Calculated properties

Within PBEsol ΔSCF on r2SCAN+rVV10 geometries, a surface O atom (bonded to H and Si, and to V of the adsorbate; level with the adsorbate-free surface's top heavy atom) beside the adsorbed product of the step O-VCl3* + H2O + H2O → O-VCl2(OH)* + HCl + H2O (earlier: VCl4 binds at O-H and loses Cl as HCl) on α-cristobalite SiO2(101) surface with 4.9 single silanol groups per nm² (adsorbate coverage of 0.61 per nm²) (remark: its lab check passed, but had no case like this; the product may have lower forms) is found to have an O 1s BE (vs. E_vac of the adsorbate-free surface, one-point calibration to experiment) of 539.27 eV and an O 1s core-level shift with respect to the substrate line of 1.33 eV. Within r2SCAN ΔSCF on r2SCAN+rVV10 geometries, a surface O atom (bonded to H and 2 Zr, and to Ta of the adsorbate; 0.1 Å above the adsorbate-free surface's top heavy atom) beside the adsorbed product of the step O-H* + Ta(NtBu)(NEt2)3 → O-Ta(NtBu)(NEt2)2* + HNEt2 on hydroxylated (001) face of monoclinic-phase ZrO2 bearing 7.5 bridging OH groups per square nanometer (adsorbate coverage of 0.93 per nm²) (remark: its lab check passed, but had no case like this; the product may have lower forms) is found to have an O 1s BE (vs. E_vac of the adsorbate-free surface, one-point calibration to experiment) of 537.00 eV, an O 1s core-level shift with respect to the substrate line of 1.98 eV, an O 1s initial-state shift vs. the substrate line of 1.02 eV and a final-state contribution to the O 1s core-level shift relative to the substrate peak of 0.96 eV.